Q: What does PET-OMat-S (machine-learned potential) give for Ta2NbC3 [P4/nmm, tetragonal]?
A: The ΔH_f is -0.60 eV atom⁻¹.

Q: What does rSCAN give for W2HfSi2C5 [P3m1, trigonal] (remark: doubtful: it includes the strain energy of another functional's geometry)?
A: The ΔH_f is 0.19 eV atom⁻¹.

Task: estimate the PET-OMat-S (machine-learned potential) result for CdGaAsSe [R3m, rhombohedral].
Answer: ΔH_f -0.44 eV atom⁻¹

Q: What does r2SCAN+SOC give for LaAg3Si [I4mm, tetragonal]?
A: The ΔH_f is -0.29 eV atom⁻¹.

Q: What does HSE06 give for YAlSi [P-6m2, hexagonal] (remark: doubtful: it includes the strain energy of another functional's geometry)?
A: The ΔH_f is -0.68 eV atom⁻¹.

Task: estimate the HSE06 result for MnPSe [Pmn21, orthorhombic].
Answer: ΔH_f 0.05 eV atom⁻¹

Task: estimate the OFR2 result for GeZr3C3Sn [Amm2, orthorhombic] (remark: doubtful: it includes the strain energy of another functional's geometry).
Answer: ΔH_f 0.16 eV atom⁻¹

Task: estimate the r2SCAN+D4 result for Cd2Zn3Se2Te3 [R3m].
Answer: ΔH_f -0.61 eV atom⁻¹